The band of the Si-N stretch of NH2 bonded to Hf and Si (the lower in wavenumber of 2 such; one mode per cell) at the reacting site after the step N-H* + HfBr4 → N-HfBr3* + HBr on NH2/NH-terminated β-Si3N4(0001) (6.0 NH2 nm⁻², 6.0 NH nm⁻²) (A_cell = 1.5 nm²) was studied in r2SCAN+rVV10 (remark: not checked against measurements; the product may have lower forms; less sure, as it couples to atoms that were held), where its infrared intensity I⊥ (per cell, field perpendicular to the surface plane) equals 4.8 km/mol.